* C dangling bond (backed by three Si) near the interface of nitrided SiO2 on 4H-SiC(11-20), interface 1, 0.8 Å inside the 4H-SiC: TASK (remark: one site in one model; one charge is only metastable; the same calculation in HSE06 failed its lab check) defect level (+1/0) above EV of 4H-SiC -0.56 eV